DFT results

Calculations on Hf0.5Zr0.5O2 with tungsten on 12.5% of its cation sites and charge-compensating vacancies on 6.25% of its cation sites, in the polar orthorhombic Pca2_1 phase (stress-free, one quasi-random Zr14Hf12W4O64 cell) with r2SCAN+rVV10 (remark: not checked against measurements; the polar phase is strongly distorted; uncertain, as one strain is very soft) yield a bulk modulus K (VRH) of 155 GPa and an isotropic aggregate shear modulus, (G_V + G_R)/2 of 68 GPa.

With PBEsol, we obtain for Gd–Ge co-doped polar o-phase HfO2 (Pca2_1) with Gd on 12.5% and Ge on 6.25% of cation sites, compensated by vacancies on 3.12% of O sites (stress-free, one quasi-random Hf26Gd4Ge2O62 cell) (remark: not checked against measurements) a bulk modulus K (VRH) of 189 GPa and an isotropic aggregate shear modulus, (G_V + G_R)/2 of 81 GPa.

With PBEsol, we obtain for polar orthorhombic (Pca21) ZrO2 with Co on 9.38% of the cation sites and compensating vacancies on 4.69% of the O sites (stress-free, one quasi-random Zr29Co3O61 cell) (remark: not checked against measurements; the gap is narrow, which makes responses unsure) a bulk modulus K (VRH) of 195 GPa and an isotropic aggregate shear modulus, (G_V + G_R)/2 of 80 GPa.

Calculations on P42/nmc tetragonal ZrO2 containing 3.12% scandium and 3.12% tantalum on the metal sites (stress-free, one quasi-random Zr30ScTaO64 cell) with r2SCAN+rVV10 (remark: not checked against measurements) yield a bulk modulus K (VRH) of 193 GPa and an isotropic aggregate shear modulus, (G_V + G_R)/2 of 67 GPa.

With r2SCAN+rVV10, we obtain for Y-doped m-Hf0.25Zr0.75O2 (P21/c), 12.5 cat% Y, with 3.12% compensating O vacancies (stress-free, one quasi-random Zr21Hf7Y4O62 cell) (remark: not checked against measurements) a bulk modulus K (VRH) of 183 GPa and an isotropic aggregate shear modulus, (G_V + G_R)/2 of 87 GPa.

With HSE06, we obtain for the polar Pca2₁ phase of ZrO2 with 12.5 cat.% Ti (stress-free, one quasi-random Zr28Ti4O64 cell) (remark: not checked against measurements; uncertain, as one strain is very soft) a bulk modulus K (VRH) of 129 GPa and an isotropic aggregate shear modulus, (G_V + G_R)/2 of 82 GPa.

Calculations on Hf0.5Zr0.5O2:Gd,Ti (P21/c monoclinic), Gd on 12.5% and Ti on 6.25% of cation sites, compensating vacancies on 3.12% of O sites (stress-free, one quasi-random Hf13Zr13Gd4Ti2O62 cell) with r2SCAN+rVV10 (remark: not checked against measurements) yield a bulk modulus K (VRH) of 151 GPa and an isotropic aggregate shear modulus, (G_V + G_R)/2 of 85 GPa.

Calculations on the polar Pca2₁ phase of Hf0.5Zr0.5O2 with 6.25 cat.% Si (stress-free, one quasi-random Hf15Zr15Si2O64 cell) with LDA (remark: not checked against measurements; uncertain, as one strain is very soft) yield a bulk modulus K (VRH) of 176 GPa and an isotropic aggregate shear modulus, (G_V + G_R)/2 of 72 GPa.

With LDA, we obtain for HfO2 with vanadium on 12.5% of its cation sites and charge-compensating vacancies on 3.12% of its cation sites, in the polar orthorhombic Pca2_1 phase (stress-free, one quasi-random Hf27V4O64 cell) (remark: not checked against measurements) a bulk modulus K (VRH) of 180 GPa and an isotropic aggregate shear modulus, (G_V + G_R)/2 of 86 GPa.

Calculations on polar Pca2₁ HfO2 with cation-site fractions of 12.5% La and 6.25% W (stress-free, one quasi-random Hf26La4W2O64 cell) with PBEsol (remark: not checked against measurements) yield a bulk modulus K (VRH) of 179 GPa and an isotropic aggregate shear modulus, (G_V + G_R)/2 of 84 GPa.

Calculations on monoclinic (P21/c) Hf0.5Zr0.5O2 with Al on 18.8% of the cation sites and compensating vacancies on 4.69% of the O sites (stress-free, one quasi-random Hf13Zr13Al6O61 cell) with r2SCAN+rVV10 (remark: not checked against measurements) yield a bulk modulus K (VRH) of 174 GPa and an isotropic aggregate shear modulus, (G_V + G_R)/2 of 78 GPa.

With PBEsol, we obtain for ZrO2:(Y,F) in the polar Pca2₁ phase, 12.5% cation-site Y and 6.25% anion-site F (stress-free, one quasi-random Zr28Y4O60F4 cell) (remark: not checked against measurements) a bulk modulus K (VRH) of 200 GPa and an isotropic aggregate shear modulus, (G_V + G_R)/2 of 95 GPa.

Calculations on polar Pca2₁ Hf0.5Zr0.5O2 with cation-site fractions of 3.12% Mg and 3.12% W (stress-free, one quasi-random Hf15Zr15MgWO64 cell) with HSE06 (remark: not checked against measurements) yield a bulk modulus K (VRH) of 193 GPa and an isotropic aggregate shear modulus, (G_V + G_R)/2 of 107 GPa.

With LDA, we obtain for Pca2_1 HfO2 with 12.5 cat.% Y filling consecutive cation layers one by one along the a axis and compensating V_O on 3.12% of O sites (stress-free, Hf28Y4O62 cell) (remark: not checked against measurements) a bulk modulus K (VRH) of 227 GPa and an isotropic aggregate shear modulus, (G_V + G_R)/2 of 97 GPa.

Calculations on Al–Ti co-doped polar o-phase HfO2 (Pca2_1) with Al on 6.25% and Ti on 3.12% of cation sites, compensated by vacancies on 1.56% of O sites (stress-free, one quasi-random Hf29Al2TiO63 cell) with r2SCAN+rVV10 (remark: not checked against measurements; uncertain, as one strain is very soft) yield a bulk modulus K (VRH) of 204 GPa and an isotropic aggregate shear modulus, (G_V + G_R)/2 of 94 GPa.

With PBEsol, we obtain for polar orthorhombic (Pca21) ZrO2 with Ge on 6.25% of the cation sites (stress-free, one quasi-random Zr30Ge2O64 cell) (remark: not checked against measurements) a bulk modulus K (VRH) of 190 GPa and an isotropic aggregate shear modulus, (G_V + G_R)/2 of 90 GPa.

With r2SCAN+rVV10, we obtain for tetragonal (P42/nmc) Hf0.5Zr0.5O2 with Al on 6.25% of the cation sites, Y on 6.25% of the cation sites and compensating vacancies on 3.12% of the O sites (stress-free, one quasi-random Hf14Zr14Al2Y2O62 cell) (remark: not checked against measurements; the tetragonal cell is distorted, and is tetragonal only on average) a bulk modulus K (VRH) of 211 GPa and an isotropic aggregate shear modulus, (G_V + G_R)/2 of 84 GPa.

Calculations on ZrO2 in the tetragonal P42/nmc structure with Dy replacing 6.25% of the cations, charge-balanced by vacancies on 1.56% of the O sites (stress-free, one quasi-random Zr30Dy2O63 cell) with r2SCAN+rVV10 (remark: not checked against measurements) yield a bulk modulus K (VRH) of 194 GPa and an isotropic aggregate shear modulus, (G_V + G_R)/2 of 77 GPa.

Calculations on dysprosium-doped Hf0.5Zr0.5O2 in the polar Pca2_1 phase, Dy on 6.25% of cation sites with compensating V_O on 1.56% of O sites (stress-free, one quasi-random Hf15Zr15Dy2O63 cell) with HSE06 (remark: not checked against measurements) yield a bulk modulus K (VRH) of 207 GPa and an isotropic aggregate shear modulus, (G_V + G_R)/2 of 104 GPa.

With PBEsol, we obtain for polar orthorhombic (Pca21) HfO2 with Y on 6.25% of the cation sites, compensating vacancies on 1.56% of the O sites and uncompensated vacancies on 1.56% of the O sites (stress-free, one quasi-random Hf30Y2O62 cell) (remark: not checked against measurements) a bulk modulus K (VRH) of 209 GPa and an isotropic aggregate shear modulus, (G_V + G_R)/2 of 101 GPa.

Calculations on Y–Sc co-doped polar o-phase HfO2 (Pca2_1) with Y on 3.12% and Sc on 3.12% of cation sites, compensated by vacancies on 1.56% of O sites (stress-free, one quasi-random Hf30YScO63 cell) with r2SCAN+rVV10 (remark: not checked against measurements) yield a bulk modulus K (VRH) of 223 GPa and an isotropic aggregate shear modulus, (G_V + G_R)/2 of 112 GPa.

With LDA, we obtain for the noncentrosymmetric orthorhombic Pca2₁ polymorph of Hf0.75Zr0.25O2 (stress-free, one quasi-random Hf24Zr8O64 cell) (remark: not checked against measurements) a bulk modulus K (VRH) of 236 GPa and an isotropic aggregate shear modulus, (G_V + G_R)/2 of 118 GPa.

Calculations on polar orthorhombic (Pca21) ZrO2 with Ge on 3.12% of the cation sites and Ti on 3.12% of the cation sites (stress-free, one quasi-random Zr30GeTiO64 cell) with r2SCAN (remark: not checked against measurements) yield a bulk modulus K (VRH) of 179 GPa and an isotropic aggregate shear modulus, (G_V + G_R)/2 of 93 GPa.

With HSE06, we obtain for beryllium-doped ZrO2 in the polar Pca2_1 phase, Be on 6.25% of cation sites with compensating V_O on 3.12% of O sites (stress-free, one quasi-random Zr30Be2O62 cell) (remark: not checked against measurements) a bulk modulus K (VRH) of 187 GPa and an isotropic aggregate shear modulus, (G_V + G_R)/2 of 93 GPa.